Calculated properties

When Zr3C2N (space group Immm) is calculated with r2SCAN meta-GGA, the volume is 13 Å^3/atom.

When Ba<sub>2</sub>CaMgCd<sub>2</sub>N<sub>2</sub>As<sub>2</sub> (space group No. 8) is calculated with GGA-PBEsol, the volume is 21 Å^3/atom.

We ran LDA+U on Cs5CoSeO2 (space group P4/mmm) and found that its volume is 33 Å^3/atom.

When Co<sub>3</sub>Si (space group No. 194) ([1-100] axis strained uniaxially by -1.5%) is calculated with GFN1-xTB (tight binding), the volume is 10 Å^3/atom.